First-principles data

[PBE+D3(BJ)] TiZrSe3Te (Pm), two-dimensional (2D) nanosheet, 2-layer stack (remark: doubtful: differences from other cells or methods may come from unequal k-meshes, smearings or other settings): density of states within about 0.2 eV of the Fermi level = 0.257 states/eV per atom
[GGA-PBEsol] In4NPAs2 (R3m), (11-20) face, film 8.1 angstroms in thickness: surface energy = 0.41 J/m²
[GGA-PBE] Al3CuNi (P3m1), (11-20) face, film 4.1 angstroms in thickness: work function = 4.62 eV
[mBJ] ordered Ge1.5Si1.5N4 (Cc), In at the Ge position (site 2 of 3), 1 out of 6 (remark: doubtful): net spin moment of the cell = 1 μB
[r2SCAN meta-GGA] AuLi2Ge (F-43m), Ag at the Au position, 1 out of 8: density of states within about 0.4 eV of the Fermi level = 0.240 states/eV per atom
[GGA-PBEsol] tungsten digermanide (WGe2) (I4/mmm), (110) face, film 9.4 angstroms in thickness: mean distance to the nearest neighbour = 2.580 Å, distance between the film's outermost nuclei = 7.264 Å, shortest distance between two atoms = 2.546 Å
[GGA-PBE] NbVO5 (Pmc2_1): density = 3.303 g/cm³, mean distance to the nearest neighbour = 1.774 Å, lattice constant a = 3.437 Å, lattice constant b = 5.484 Å, lattice constant c = 11.94 Å, mean distance from V to its 5 nearest neighbours = 1.829 Å
[r2SCAN+rVV10] MoTa2Si6 (C222), (001) face, film 6.5 angstroms in thickness: work function = 4.06 eV
[GGA-PBEsol] ordered Sn0.125Si0.875 (Cmm2), (010) face, 4.8 Å thick hydrogen-passivated film: distance between the film's outermost nuclei other than H = 3.493 Å, shortest distance between two atoms other than H = 2.361 Å
[PBE+D3(BJ)] SnTaSe4 (P2/m), In at the Sn position, 1 out of 4: substitution energy = 0.01 eV
[GGA-PBEsol] rock-salt terbium monoselenide (Fm-3m), (110) face, film 4.1 angstroms in thickness (remark: doubtful: the average over energy may be far from the value at the Fermi level itself, and can even change the other way): density of states within about 0.2 eV of the Fermi level = 3.759 states/eV per atom
[GGA-PBEsol] ReSTe (I-4m2), neutral Te vacancy, 24-atom simulation cell: calculated gap between filled and empty levels = 0.000 eV
[WC] Zn2SSe (R3m), (11-20) surface, 7.9 Å film: calculated smallest direct gap = 2.076 eV
[GGA-PBE] Ca2HgCdS4 (P3m1), P at the S position (next to 1 Ca and 3 Cd), with 25% phosphorus: lattice constant a = 4.292 Å, lattice constant c = 14.64 Å, mean distance from the doped site to its 4 nearest neighbours = 2.733 Å, change in volume per atom = 1.105 %
[GGA-PBE] K4Na4Si3GeAs8 (C2) (remark: doubtful): hole mass (harmonic mean over directions) = 1.154 m_e
[WC] ordered Ta0.5Nb0.5Al3 (C2/m), neutral Al vacancy (next to 8 Al, 1 Nb and 3 Ta), 24-atom simulation cell: density of states within about 0.4 eV of the Fermi level = 0.381 states/eV per atom